- In$_3$Sn$_2$ (C2/m): LDA density of states within about 0.2 eV of the Fermi level 0.484 states/eV per atom
- TaCrC2 (P4/mmm), on the lattice of TaMoC2: PBE density of states within about 0.2 eV of the Fermi level 0.450 states/eV per atom, mean Fermi velocity 3.585 10⁵ m/s, spin polarisation near the Fermi level 41.15 %, largest spin moment on one atom 2.111 μB
- SiSI$_2$ (C2/m): optB86b-vdW density of states within about 0.2 eV of the Fermi level 0.443 states/eV per atom
- LiAg2Cd (Fm-3m): RPBE density of states within about 0.2 eV of the Fermi level 0.332 states/eV per atom, mean Fermi velocity 11.06 10⁵ m/s
- ReSeTe, atomically thin sheet: PBE density of states within about 0.2 eV of the Fermi level 0.776 states/eV per atom
- IrNi3Si4 (Pm), +0.75% biaxial strain in the (010) plane: r2SCAN density of states within about 0.2 eV of the Fermi level 0.252 states/eV per atom, energy relative to the unstrained cell 0.721 meV/atom, mean in-plane stress, positive in tension 1.091 GPa
- Ti$_2$ZrMoSi$_4$ (Pm), -3% [001] uniaxial strain: r2SCAN density of states within about 0.2 eV of the Fermi level 0.515 states/eV per atom
- Cu2NBr (C2): PBEsol (remark: doubtful) density of states within about 0.2 eV of the Fermi level 0.257 states/eV per atom
- Mo2N (P-3m1): PBE density of states within about 0.2 eV of the Fermi level 0.742 states/eV per atom, mean Fermi velocity 4.453 10⁵ m/s
- Pb$_2$Si$_3$C$_3$Sn$_2$ (P3m1): rVV10 density of states within about 0.2 eV of the Fermi level 0.373 states/eV per atom
- Ge$_2$SbGaTe$_5$ (P3m1): PBE+rVV10L density of states within about 0.2 eV of the Fermi level 0.284 states/eV per atom
- AgCo$_2$ (P$\bar{3}$m1): PBEsol density of states within about 0.2 eV of the Fermi level 0.679 states/eV per atom, mean Fermi velocity 4.209 10⁵ m/s, spin polarisation near the Fermi level -52.18 %, largest spin moment on one atom 1.741 μB
- ScTa (P$\bar{3}$m1), with the lattice vectors of TiTa: PBE+D3(BJ)-ATM+SOC density of states within about 0.2 eV of the Fermi level 1.038 states/eV per atom, mean Fermi velocity 2.378 10⁵ m/s
- hcp Mg (P6$_3$/mmc): PBE density of states within about 0.2 eV of the Fermi level 0.371 states/eV per atom, mean Fermi velocity 10.61 10⁵ m/s
- HfZr4N5 (I4/m), -0.5% uniaxial strain along [001]: PBE density of states within about 0.2 eV of the Fermi level 0.316 states/eV per atom
- CoFe$_2$Ni (P4/mmm): LDA (VWN) density of states within about 0.2 eV of the Fermi level 1.106 states/eV per atom, spin polarisation near the Fermi level -49.80 %, largest spin moment on one atom 2.551 μB